Simulation summary

Task: estimate the HSE06 result for Ba4N2BrI (R-3m).
Answer: electron band mass 0.55 m_0

Task: estimate the r2SCAN+D3(BJ)-ATM result for ScAuS2 (P3m1).
Answer: electron band mass 0.81 m_0

Q: What does r2SCAN give for Al6As5Sb (P-4m2) (remark: doubtful)?
A: The electron band mass is 0.30 m_0.

Task: estimate the PBEsol+D3 result for RbK2CuSe2 (I4/mmm).
Answer: electron band mass 0.35 m_0

Q: What does r2SCAN give for Fr5HCl4 (I4/m)?
A: The electron band mass is 0.62 m_0.

Task: estimate the PBEsol result for Ag2TlPBr6 (R-3) (remark: doubtful).
Answer: electron band mass 0.58 m_0

Q: What does HSEsol give for Sn3Ge2Si3 (Cm)?
A: The electron band mass is 0.15 m_0.

Task: estimate the PBEsol+D3 result for CaAs2S4 (R-3m).
Answer: electron band mass 0.23 m_0